When MnCoZn2 in I4/mmm is calculated with mBEEF, the density of states within about 0.2 eV of the Fermi level is 0.275 states/eV per atom, the mean Fermi velocity is 7.027 10⁵ m/s, the spin polarisation near the Fermi level is -10.26 % and the largest spin moment on one atom is 3.643 μB.